Simulation summary

Ca3Y (Pm-3m) by GGA-PBEsol => room-temperature resistivity 88.7 uOhm cm
rhombohedral Zr2TiS3Se3 (R3) by r2SCAN+rVV10 (remark: without LO-TO splitting) => top zone-centre optical mode 326 1/cm
beta-Si3N4 (P63/m), sheared by +1.12% between the [0001] and [11-20] axes by HSE06 hybrid DFT => average nearest-neighbor distance ⟨dNN⟩ 1.730 angstrom, min. Si–1NN distance 1.728 angstrom, distance from Si to its farthest first-shell neighbor 1.736 angstrom
monoclinic La4Ir4NiPd (C2/m) by HSE03 => near-Fermi-level density of states (DOS, window half-width ≈ 0.4 eV) 0.478 states/eV per atom